First-principles data

We ran HSE06 on Ni4Cu3BiO12 (space group Im-3, cubic) and found that its calculated single-spin-channel band gap is 2.37 eV.
We ran r2SCAN+rVV10 on La3Pt2 (space group R-3m) and found that its imaginary part of the interband dielectric function at 0.5 eV is 47, its imaginary part of the interband dielectric function at 0.75 eV is 47, its imaginary part of the interband dielectric function at 1 eV is 41, its imaginary part of the interband dielectric function at 1.25 eV is 34, its imaginary part of the interband dielectric function at 1.5 eV is 27 and its imaginary part of the interband dielectric function at 2 eV is 13.
When TlLuS2 (space group R-3m) is calculated with r2SCAN, the shear modulus of elasticity is 30.9 GPa, the E is 77.5 GPa, the Poisson ratio is 0.25, the calculated density is 7.35 g/cm^3, the inverse volume compressibility is 52.4 GPa and the universal elastic anisotropy (A_U) is 0.51.
When ZnPd2Si2 (space group C2/m, monoclinic) is calculated with r2SCAN, the imaginary part of the interband dielectric function at 3 eV is 14 and the imaginary part of the interband dielectric function at 5 eV is 7.2.